Task: estimate the B3LYP-D4/C-PCM result for the first transition state in the aqueous cleavage of the B-N bond of B(OH)2-NHB(NH2)2 (a cluster model of boron nitride) by HF (3 further explicit waters, etchant at 1 mol/L, associative path; at this point: B-F forms).
Answer: length of the B–N bond to the leaving group 1.534 angstrom, imaginary-mode frequency ν_i (magnitude) 47 cm^-1, incipient B–F bond length 2.479 angstrom and forming bond–leaving group bond angle 84 °

Task: estimate the B3LYP-D4/C-PCM result for the intermediate in the aqueous cleavage of the B-N bond of B(OH)2-NHSiH3 (a cluster model of SiBN) by HF with H3O⁺ (3 further explicit waters, etchant at 1 mol/L, its parts already together, associative path; at this point: adduct).
Answer: length of the B–N bond to the leaving group 1.615 angstrom, new B–F bond length 1.423 angstrom and angle subtended at the central atom by the added group and the leaving group 106 °

Q: What does B3LYP-D4/C-PCM give for the second TS of F⁻-induced B–N bond scission in aqueous B(OH)₂-NHSiH₃ (a molecular model of SiBN) (3 further explicit waters, etchant at 1 mol/L, associative path; at this point: H transfer)?
A: The length of the B–N bond to the leaving group is 1.587 angstrom and the imaginary-mode frequency ν_i (magnitude) is 900 cm^-1.

Task: estimate the B3LYP-D4/C-PCM result for the transition state of the first step in aqueous-phase B-N cleavage of the SiBN model compound B(OH)₂-NHSiH₃ by H2O (3 further explicit waters, in pure water, associative path; at this point: B-O forms).
Answer: length of the B–N bond to the leaving group 1.481 angstrom, imaginary-mode frequency ν_i (magnitude) 208 cm^-1, incipient B–O bond length 1.939 angstrom and forming bond–leaving group bond angle 102 °

Q: What does B3LYP-D4/C-PCM give for the second intermediate in the aqueous cleavage of the B-N bond of B(OH)2-NHBH2 (a cluster model of boron nitride) by acid hydrolysis with H3O⁺ (3 further explicit waters, etchant at 1 mol/L, associative path; at this point: adduct)?
A: The length of the B–N bond to the leaving group is 1.771 angstrom.

Task: estimate the ωB97X-D3(BJ) result for gaseous B(NH2)⁺ (doublet, cation of: amidoboron).
Answer: boron–nitrogen distance 1.318 angstrom

Q: What does B3LYP-D4/C-PCM give for the third transition state in the aqueous cleavage of the B-N bond of B(OH)2-NHBH2 (a cluster model of boron nitride) by acid hydrolysis with H3O⁺ (3 further explicit waters, etchant at 1 mol/L, associative path; at this point: B-N breaks and H transfer)?
A: The length of the B–N bond to the leaving group is 1.883 angstrom and the imaginary-mode frequency ν_i (magnitude) is 207 cm^-1.